Calculated properties

Within r²SCAN, GB diffusion of Ta in the Σ5 (210)[001] symmetric tilt GB of fcc Rh (remark: this method missed its lab check) is found to have an energy of the substitutional Ta above the most stable state of Ta there of 0.00 eV, an energy of the pair of substitutional Ta and a vacancy on Rh sites above the most stable state of Ta there of 1.02 eV and an energy of the Ta interstitial or interstitialcy above the most stable state of Ta there of 1.09 eV.